When the (110) surface of LaPt3Al2 (space group Cmcm) (19.0 Å film) is calculated with rev-vdW-DF2 (remark: doubtful: it includes the strain energy of another functional's geometry), the surface energy γ is 1.7 J m-2.

We ran r2SCAN meta-GGA on a (110)-oriented surface of H3 Na1 O3 Zn1 (space group #106) (t_film = 7.6 Å) and found that its surface energy γ is 0.7 J m-2.

When a (001)-oriented surface of perovskite YRuO3 (t_film = 10.2 Å) is calculated with r2SCAN meta-GGA (remark: doubtful: a missing or small moment may come from starting with too little spin, or none), the surface energy γ is 1.7 J m-2.

When a (100)-oriented surface of Ba1 Cu1 Ga3 (space group #107) (t_film = 4.4 Å) is calculated with PET-OMat-S (machine-learned potential), the surface energy γ is 0.6 J m-2.